1. bcc Mo bicrystal with interstitial H at its Σ3 (111)[1-10] symmetric tilt boundary, areal density of 1 H per 0.17 nm² of interface, extension normal to the interface at 0 K, in-plane cell vectors frozen, 30-site bicrystal, minimum width 4.5 Å, interfaces 14 Å apart, strain relative to the H-free bicrystal length, tensile stress positive: RPBE normal stress (at 16.5% strain) 29.8 GPa
2. single Ru adatom on Cu(111) covered by one pseudomorphic Ni layer: RPBE (remark: not checked against measurements; the added element's arrangement is assumed) hopping diffusion barrier in the easiest direction 0.100 eV
3. gas-phase dissociation SiMe2(vinyl) → SiMe2 + C2H3: ωB97M-V//ωB97X-D3(BJ) (remark: not checked against measurements) bond dissociation energy at 0 K 2.99 eV
4. Cu<sub>3</sub>Au (space group #221), (111) superlattice intrinsic stacking fault, R = 1/3[-1-12], strain along the fault normal ε = −3%, incl. work against the constant normal stress: DFT-r2SCAN (remark: this method missed its lab check) fault energy 72.6 mJ/m²
5. amorphous Ta2O5 with 4.7 OH per nm², reaction O-H* + RuCp2 → O-Ru(C5H5)* + CpH (RuCp2 = bis(cyclopentadienyl)ruthenium), 1.27 nm² cell, gas at 10 Pa: transition-state theory on rev-vdW-DF2//r²SCAN+rVV10 (remark: this method missed its lab check on sticking probabilities; one patch of a glass that a learned potential made; the slab has a lower form) Arrhenius activation energy of the reaction from the adsorbed state (250 °C) 1.30 eV, log10 of the rate constant of the reaction from the adsorbed state in s⁻¹ (250 °C) -0.4, log10 of the reverse rate constant in s⁻¹ (250 °C) 9.2, log10 of the reaction probability per collision (250 °C) -11.8
6. reaction Ru(tmm)(CO)3(g) + 11 O3(g) → Ru(s) + 4 CO2(g) + 3 CO(g) + 11 O2(g) + 3 H2O(g), tmm: trimethylenemethane: ωB97M(2) with measured sublimation enthalpies (remark: the same calculation in ωB97M-V missed its lab check) reaction enthalpy at 298 K -42.77 eV
7. gaseous HMe-amd, HMe-amd: N,N'-dimethylacetamidine, Me-amd: N,N'-dimethylacetamidinate: ωB97X-D3(BJ) dipole moment 2.53 D
8. electron-impact dissociative attachment of SiF<sub>3</sub>Cl gas forming SiF<sub>3</sub> and Cl⁻: B2GP-PLYP-D3(BJ)//ωB97X-D3(BJ) (remark: not checked against measurements) thermochemical threshold energy at 0 K 1.43 eV